First-principles data

Task: estimate the BEEF-vdW on rescaled rev-vdW-DF2 geometries result for a layer of atomic N on the Al/Ni-terminated NiAl(110) surface (10.0 N atoms/nm²) (remark: the same calculation in rev-vdW-DF2 missed its lab check on pure metals; the layer reconstructs the surface, and other reconstructions may be lower; metastable, as a structure with a displaced host atom lies over 1 eV lower).
Answer: mean E_ads per N from NH3(g) with release of 3/2 H2(g), negative for exothermic adsorption 1.02 eV